Calculated properties

formula, symmetry, system, method, remark, result
shorted metal/ferroelectric/metal capacitor with a tetragonal PbTiO3 (001) film (space group P4mm) between a SrO-ended SrRuO3(001) bottom contact and an Ag(001) top contact, -, "17 cation planes thick, ending in TiO2, cubic perovskite SrRuO3 and fcc Ag strained to fit the film, abrupt single-domain model, polarized away from the top interface, reached by spontaneous reversal from the opposite polarity, planes counted from the interface that the polarization points away from", r2SCAN+rVV10, not checked against measurements; the top electrode is strained by up to 5.0%, out-of-plane polar cation-anion offset in cation plane 7 0.25 Å; out-of-plane polar cation-anion offset in cation plane 8 0.31 Å; out-of-plane polar cation-anion offset in cation plane 9 0.25 Å; out-of-plane polar cation-anion offset in cation plane 10 0.31 Å; out-of-plane polar cation-anion offset in cation plane 11 0.25 Å; out-of-plane polar cation-anion offset in cation plane 12 0.31 Å
non-crystalline Ga-Zn oxide of metal composition Ga:Zn = 2:1, -, "O atom (bonded to 2 Ga and 1 Zn; 3.72 Å from the defect) at an O vacancy holding two H (charge 0; as two H on metals; the missing O was bonded to 2 Ga and 1 Zn; nearest metals Ga at 1.7 Å, Ga at 1.9 Å, Zn at 2.0 Å, Zn at 3.0 Å and Ga at 3.1 Å)", r2SCAN meta-GGA, not checked against measurements; a learned potential made the glass; with the core hole its sign may differ, initial-state O 1s binding-energy shift (relative to its element's mean in the defect-free film) 0.10 eV; initial-state O 1s binding-energy shift (relative to the same atom without the defect) -0.01 eV
initially bare (110)-oriented rutile GeO2 after replacement of 8.4 × 10¹⁴ O atoms/cm² with 2 F per atom removed, -, 1.07 nm^2 surface supercell, rev-vdW-DF2//r2SCAN+rVV10, sensitive to the slab's thickness, shift of the vacuum level from the unmodified surface (against the potential deep in the slab) 1.29 eV
a-InGaZnO4 model prepared by cooling at 3 K/ps, -, "In atom (with a share of the trapped electrons; neighbours O at 2.19, 2.19, 2.37 and 2.38 Å; nearest metal Ga at 2.64 Å; 4.89 Å from the defect) at an O vacancy holding one H (charge -1; as H on metal; the missing O was bonded to 1 In, 1 Ga and 1 Zn; nearest metals Zn at 1.7 Å, In at 2.0 Å, Ga at 2.6 Å, Ga at 3.4 Å and Ga at 3.6 Å)", r2SCAN ΔSCF, "not checked against measurements; a learned potential made the glass; metals trap two of the electrons, and in HSE06 such forms are almost never as stable as charge +1; without the cell's charged background, about 0.2 eV higher per unit of positive charge", core-level In 3d binding-energy shift (relative to its element's mean in the defect-free film) -0.25 eV
regular Si-O bond in the near-interface region of SiO2 on the (1-100) surface of GaN, -, "1.3 Å into the amorphous SiO2 from interface 1, total charge 0, reaction: Si-O + H2O → Si-OH + H-O", r2SCAN+rVV10 + transition-state theory with a kT/h prefactor, one path at one site in one model; the bonds that change differ from those named; may include a change elsewhere in the stack; not checked against measurements, log10 of the zero-point-corrected forward rate per second (at 125 °C) -13.1; log10 of the zero-point-corrected forward rate per second (at 400 °C) -2.2; log10 of the zero-point-corrected reverse rate per second (at 125 °C) -17.6; log10 of the zero-point-corrected reverse rate per second (at 400 °C) -4.9
amorphous In-Zn oxide (In:Zn = 1:5), -, "Zn atom (bonded to 4 O; 2.72 Å from the defect) at interstitial H (charge -1; as H on metal; nearest metals Zn at 1.7 Å, Zn at 1.8 Å, Zn at 2.2 Å, Zn at 2.7 Å and Zn at 2.7 Å)", r2SCAN meta-GGA, "not checked against measurements; a learned potential made the glass; usually not the lowest form at this charge; without the cell's charged background, about 0.2 eV higher per unit of positive charge; with the core hole its sign may differ", initial-state Zn 1s binding-energy shift (relative to its element's mean in the defect-free film) 0.55 eV; initial-state Zn 1s binding-energy shift (relative to the same atom without the defect) -0.03 eV
lone Re adatom on W-terminated WC(0001) with nothing else adsorbed, -, without surface reaction, GGA-PBEsol, the same calculation in r2SCAN+rVV10 missed its lab check, binding energy against the free atom (positive if bound) 7.07 eV
V2N, P-31m, "K migration by the vacancy mechanism, on V's site, paired with a vacancy of V", optB86b-vdW on r2SCAN geometries, not checked against measurements, solute-vacancy binding energy (positive if they attract) 2.78 eV
SiCl adsorbed on Si-terminated Mo3Si(110) precovered with 14.8 F per nm², -, 1.35 nm² cell, optB88-vdW//rev-vdW-DF2, "the same calculation in rev-vdW-DF2 missed its lab check on clean surfaces; the surface itself rearranges; the layer rearranges into a higher form than its reference, and a lower one may exist; the layer has a lower arrangement that the search missed; may include a further rebuilding of the surface; the clean surface was searched harder than the layer", change in adsorption energy from the clean surface (positive if weaker) 0.68 eV
bilayer of GaSe-type GaInSe2 (Se-In-Ga-Se from the bottom) on ZrSe2 in AbC AccA stacking, -, "sites labeled bottom to top, uppercase for anions and lowercase for cations, strained to the same lattice parameter", optB86b-vdW, not checked against measurements, computed band gap 0.58 eV
wurtzite AlN, "P63mc, hexagonal", "Si interstitial defect (Si(i)), q = +2", r2SCAN + T-matrix, "not checked against measurements; the defect's scattering is probably a little low; a charged defect's resonance can depend on the cell's size; rough, as a distortion around the defect is nearly unstable", "lowest resonant phonon-scattering frequency (sharp or broad, from the scattering phase shifts) 2.2 THz"
splitting of Al(CH3)2* into co-products Al(CH3)* and CH3* on the (100) face of rhodium, -, -, r2SCAN+rVV10//rev-vdW-DF2, this method puts whole depositions too far uphill, reaction energy (each species adsorbed separately) -0.71 eV
non-crystalline Ga-Zn oxide of metal composition Ga:Zn = 1:2, -, "H atom (of a hydroxyl; nearest O at 0.969 and 2.42 Å; its O has Zn at 2.01 Å (which has 4 O), Zn at 2.04 Å (4 O), Zn at 2.05 Å (4 O)) at interstitial H (charge +1; as a hydroxyl; nearest metals Zn at 2.4 Å, Zn at 2.5 Å, Zn at 2.6 Å, Zn at 3.2 Å and Zn at 3.2 Å)", LAK on r2SCAN geometries, "such values missed their lab check, which had only other elements; a learned potential made the glass", quadrupole coupling C_Q of ²H 0.294 MHz; field-gradient asymmetry η 0.04
SiO2 on Si(001) (model 4), -, O atom (bonded to 2 Si at 1.61 to 1.62 Å with an angle of 138°; 2.0 Å from the defect's centre; 3.5 Å into the amorphous SiO2 from the interface) at a Si dangling bond (backed by three O) with added F (charge 0; 2.6 Å into the amorphous SiO2 from the interface) in a stack, PBEsol ΔSCF on HSE06 geometries, atoms' shifts narrowly missed their lab check; one small model of the interface, core-level O 1s binding-energy shift (relative to the same atom without the defect) 0.30 eV; initial-state part of the O 1s shift (relative to the same atom without the defect) 0.19 eV; final-state (screening) part of the O 1s shift (relative to the same atom without the defect) 0.11 eV
"Si(100)-(2×1), with one F on each dimer atom", -, "etch step CF3(g) → CF3 (on the site's neighbour Si), with none of the surface's bonds parted (the first reaction of CF3• near the Si-Si back bond of (*Si)2(*SiF)SiF), 1.18 nm² cell", HSE06-D3(BJ)//r2SCAN+rVV10 with a ωB97M-V cluster correction, not checked against measurements, adsorption energy before reaction (negative if bound) -0.19 eV; reaction energy (from the separated reactants to the product) -0.06 eV
gas-phase dissociative ionization e⁻ + SiMe2(OtBu) → SiMe2⁺ + OtBu + 2 e⁻, -, -, CCSD(T)//ωB97X-D3(BJ), not checked against measurements, thermochemical threshold energy at 0 K 11.69 eV
the aqueous oxidation of the Ge-Si bond of GeH(SiH3)F-SiH3 (a cluster model of SiGe) by HO2⁻, -, "3 further explicit waters, etchant at 1 mol/L, multistep oxidation", LC-ωPBE-D3(BJ)/SMD//B3LYP-D4, "this method missed its lab check; no saddle was found, so a constrained structure stands in for it", Gibbs energy of the first transition state relative to the separated reactants (25 °C) 25.5 kJ/mol
clean Ta(110), -, "ordered monolayer of the phosphonic acid C4H11O3P (R-PO(OH)2 → RPO3H* + ½ H2, R = butyl)", r2SCAN+rVV10 on rev-vdW-DF2 geometries, "not checked against measurements; a small difference, which magnifies errors", "reaction energy per added molecule (on going from 4.35 to 5.21 per nm², negative if favourable) -3.2 eV"
wurtzite GaN, "P63mc, hexagonal", "P-on-N substitution next to a F interstitial defect (P(N)–F(i)), charge +3, C1 symmetry, local vibrational mode: the 4th highest of 5, mainly a stretch of Ga-F, in a phonon gap", r2SCAN meta-GGA, "its lab check passed, but had no case like this; the structure may be metastable in r2SCAN", harmonic wavenumber 453 cm-1; harmonic wavenumber (¹⁵N in place of ¹⁴N at an N 1.71 Å from the defect's P) 450 cm-1
the reaction SiF(CH3)3* → SiF(CH3)2* + CH3* on Pt(111), -, -, rev-vdW-DF2, this method missed its lab check, activation barrier from the adsorbed reactant 0.96 eV; energy of the transition state relative to the gas-phase reactant 0.49 eV
Al2O3 on cation-terminated In0.5Ga0.5As(001), -, O atom (bonded to 2 Al at 1.71 to 2.11 Å and 1 Ga at 1.88 Å; 1.4 Å from the defect's centre; 0.8 Å into the amorphous Al2O3 from the interface) at an O vacancy (charge 0; at the interface) in a stack, HSE06 hybrid DFT, one small model of the interface; the alloy is an ordered stand-in; includes a wider rearrangement of the stack; its carriers may lie in a trap of the stack's own; atoms move off their sites, intrinsic-atomic-orbital (IAO) charge of O (ground state) -0.86 e
fluorine interstitial near the heterointerface of an amorphous Al2O3 film on amorphous InGaZn4O7, -, "within amorphous Al2O3, 5.3 Å off interface 1, attached to 2 Al in charge state q = +1, to 1 Al in charge state q = -1", HSE06 hybrid DFT, one site in one model, "net spin moment (charge state +1) 0.00 μB; length of the F atom's shortest bond, to Al (charge state +1) 1.813 Å; intrinsic atomic orbital (IAO) charge of the F atom (charge state +1) -0.48 e"
CH3CH2CH2(ads) → CH3CH2CH(ads) + H(ads) on Al-terminated Ni2Al3(10-11), -, -, rev-vdW-DF2, -, C-H distance in the transition state (breaking bond) 1.69 Å; magnitude of the transition state's imaginary frequency (rigid slab) 1205 cm-1; net Bader charge on the adsorbate in the transition state -1.51 e; zero-point correction to the forward barrier -0.17 eV
ferroelectric orthorhombic HfO2, -, "Mg-on-Hf substitution (Mg(Hf)), overall spin moment 0 μB when the defect charge is 0, 1 μB when it is -1", HISS, one charge is never the lowest (negative U); such values missed their lab check, vertical photoionization energy (hole release from charge 0) 6.94 eV
stack of two WSSe monolayers with opposing dipoles (Se-W-S/S-W-Se) in the AbA BcB arrangement, -, "at 4 GPa vertical pressure, sites listed from the bottom up, capitals for anions", rev-vdW-DF2 with spin-orbit coupling, not checked against measurements, valence band maximum relative to the vacuum above (at Γ) -4.526 eV; share of the valence band maximum on layer 1 from the bottom 46 %; share of the valence band maximum on layer 2 from the bottom 54 %; conduction band minimum relative to the vacuum above (at 0.55 of the way from Γ to K) -3.834 eV; share of the conduction band minimum on layer 1 from the bottom 71 %; share of the conduction band minimum on layer 2 from the bottom 29 %
the aqueous cleavage of the Hf-O bond of Hf(OH)F2-OHf(OH)3 (a cluster model of HfO2) by H3PO4, -, "3 further explicit waters, etchant at 1 mol/L, a path on which the metal first binds the new group", ωB97M-V/SMD//B3LYP-D4, "this method missed its lab check; includes the metal's uptake of water; the metal may hold too few waters; forms with a further bridge, which can be much lower, were left out", "Gibbs energy of the reactant complex relative to the separated reactants (25 °C) -117.9 kJ/mol; Gibbs energy of the first transition state relative to the separated reactants (Hf-O forms, 25 °C) -101.4 kJ/mol; Gibbs energy of the first intermediate relative to the separated reactants (with the bond whole and a new group other than water on the metal, 25 °C) -165.2 kJ/mol; Gibbs energy of the second intermediate relative to the separated reactants (with the bond whole and a new group other than water on the metal, 25 °C) -115.8 kJ/mol; Gibbs energy of the product complex relative to the separated reactants (25 °C) -142.8 kJ/mol"
F_O in amorphous Ga-Zn oxide (Ga:Zn = 1:1), -, "on a host O site, original nearest neighbours Ga (1.83 Å), Ga (1.88 Å) and Zn (1.99 Å)", HSE06 (relaxed in HSE06), a learned potential made the glass; not checked against measurements; one site in one model, "Fermi level, counted upwards from the conduction band minimum, at which the ion takes two electrons and parts into a neutral O vacancy and a distant ion (charge +1) 0.19 eV"
Ta2C, "P-3m1, trigonal", "Zn diffusion by exchange with a vacancy, substitutional on the Ta site, paired with a Ta vacancy, chemical potentials limited by the elemental phases or spontaneous vacancy formation, competing compounds neglected", PBEsol on r2SCAN geometries, the same calculation in r2SCAN missed its lab check; diffusion in real samples may be far faster, activation energy of diffusion with equilibrium vacancies (Ta-rich) 8.42 eV; activation energy of diffusion with equilibrium vacancies (C-rich) 7.42 eV
"Si0.5Ge0.5(100)-(2×1), with one Cl on each dimer atom", -, "surface Si atom (bonded to Si and 3 Ge, and to N of the adsorbate; 2.8 Å below the adsorbate-free surface's top heavy atom) beside intact adsorbed NH3, coverage 0.82 per nm²", r2SCAN on r2SCAN+rVV10 geometries, one random arrangement of the alloy, "Bader charge of Si (ground state) 0.77 e; Bader charge of Si (with the core hole, counting its charge) -0.38 e"
surface step SiCl2N(CH3)2* → N(CH3)2* + SiCl2* on molybdenum/silicon-terminated tetragonal MoSi2(110), -, -, rev-vdW-DF2, -, N-Si distance in the transition state (breaking bond) 2.79 Å; magnitude of the transition state's imaginary frequency (rigid slab) 249 cm-1; net Bader charge on the adsorbate in the transition state -0.56 e; zero-point correction to the forward barrier -0.04 eV
six-coordinate site of α-AlF3(01-12), -, "reaction Al(NMe2)2* + F* + Ga(NMe2)3(g) → Al(NMe2)3* + GaF(NMe2)2(g) at a top Al atom (originally bonded to 6 F), 1.92 nm^2 surface supercell", HSE06-D3(BJ)//r2SCAN+rVV10, not checked against measurements; a state may be metastable, reaction energy of the ligand's uptake 0.32 eV
in-layer Ru interstitial defect in free-standing ML 2H-MoS2, -, -, HSE06 hybrid DFT, the same atoms are lower as another defect; a hybrid suits the metal reservoir poorly; not checked against measurements, formation energy when neutral (from hcp Ru) 4.70 eV